Q: What does r2SCAN+rVV10 give for ScTiPd6 in P4/mmm (remark: doubtful)?
A: The DOS near E_F (about ±0.4 eV) is 0.531 states/eV per atom.

Q: What does HSE06 give for a neutral Mo monovacancy (next to 3 S and 3 Se) in Mo3ReS4Se4 in Imm2, No. 44 (24-atom cell)?
A: The DOS near E_F (about ±0.4 eV) is 0.272 states/eV per atom.

Task: estimate the LDA result for a P substitutional on Si in Sc2SiTe in R-3m, No. 166 (1 in 7).
Answer: DOS near E_F (about ±0.4 eV) 0.259 states/eV per atom

Task: estimate the HSE06 result for MoAl5 in R-3c, No. 167.
Answer: DOS near E_F (about ±0.4 eV) 0.223 states/eV per atom

Task: estimate the r2SCAN result for a Ge substitutional on Sn in MnCo2Sn in P4/mmm, No. 123 (12.5% Ge).
Answer: DOS near E_F (about ±0.4 eV) 0.646 states/eV per atom, spin polarization around the Fermi energy -0.86 %, total magnetic moment per cell 40.42 Bohr magnetons and max. atomic spin moment m_s 3.427 Bohr magnetons

Task: estimate the r2SCAN+rVV10 result for TiMoS2Te2 in P-6m2, No. 187.
Answer: DOS near E_F (about ±0.4 eV) 0.560 states/eV per atom

Task: estimate the HISS result for Fe4Pt3Ni5 in Pm (remark: doubtful: the cells may be in different spin or electronic states, so their differences needn't come from the stated change).
Answer: DOS near E_F (about ±0.4 eV) 0.198 states/eV per atom, spin polarization around the Fermi energy -28.34 % and max. atomic spin moment m_s 3.547 Bohr magnetons

Q: What does rVV10 give for SnPt2S2Se4 in C2/m, No. 12 (remark: doubtful: the average over energy may be far from the value at the Fermi level itself, and can even change the other way)?
A: The DOS near E_F (about ±0.4 eV) is 0.165 states/eV per atom.

Q: What does r2SCAN give for a S substitutional on As in Pb2AsI in R3m, No. 160 (1 in 7)?
A: The DOS near E_F (about ±0.4 eV) is 0.210 states/eV per atom.

Task: estimate the PBEsol result for a neutral Si monovacancy in Nb4AuSiC2 in P-6m2, No. 187 (32-atom cell).
Answer: DOS near E_F (about ±0.4 eV) 0.469 states/eV per atom

Task: estimate the HISS result for a neutral Te vacancy (next to 3 Hf) in HfPtTe4 in P-3m1 (24-atom cell).
Answer: DOS near E_F (about ±0.4 eV) 0.162 states/eV per atom

Q: What does PBEsol give for As substituting for Bi in Ti4SnBiN2 in P-6m2 (1 in 4)?
A: The DOS near E_F (about ±0.4 eV) is 0.575 states/eV per atom.